First-principles data

We ran PBE with spin-orbit coupling, by independent particles and with the shift to HSE06's gap, at 589 nm on GeO$_6$Rb$_2$Te (space group R3) (gap: HSE06, wavelength: 589, thickness: 500) and found that its n(589 nm) with SOC (for ħω < direct E$_g$) is 1.82 and its birefringence at 589 nm (if below the direct band gap, with SOC) is 0.040.